Calculated properties

Task: estimate the r2SCAN+rVV10 result for Ge at the Te position (Ge_Te) in zinc blende cadmium telluride in F-43m (remark: this charge state isn't settled).
Answer: Bader charge of the Ge atom in charge state 0 -0.29 e